Simulation summary

BaLaAgS3 (P21/m); HSE; length of lattice vector a 7.375 Å; unit-cell parameter b 4.301 Å; lattice parameter c 9.676 Å; density 5.232 g/cm3; mean nearest-neighbour distance 2.773 Å; β angle of the conventional unit cell 96.65 °
rhombohedral BeZn$_4$S$_5$ (R3m, No. 160), (11-20) facet, 5.6 Å slab; GGA-PBEsol; calculated lowest direct bandgap 2.552 eV